According to DFT-HSE06, the (11-20) surface plane of BaZnGa (space group P6_3/mmc) (6.5 Å film) has a vacuum work function of 2.9 eV.
According to TM, the (10-11) surface of Au6CuSn12 (space group R-3) (7.7 Å film) has a vacuum work function of 4.2 eV.
According to DFT-PBEsol, the (110) surface of LiNbOsSn (space group F-43m) (6.7 Å film) has a vacuum work function of 4.1 eV.
At the DFT-r2SCAN level, the (110) surface plane of WRh (space group P4/mmm) (5.8 Å film) shows a vacuum work function of 4.6 eV.
At the optB88-vdW level, the (100) surface plane of SrMg2Zn2 (space group I4/mmm) (13.3 Å film) shows a vacuum work function of 3.5 eV.
According to DFT (LDA), the (001) surface plane of ScZnIn2 (space group Cmcm) (12.4 Å film) has a vacuum work function of 4.2 eV.
At the DFT (LDA) level, the (100) surface plane of Sc2Cu2Sn (space group P4/mbm) (3.5 Å film) shows a vacuum work function of 3.9 eV.
At the DFT-r2SCAN level, the (001) surface plane of HfZrCoAs (space group P2_1/m) (14.0 Å film) shows a vacuum work function of 2.6 eV.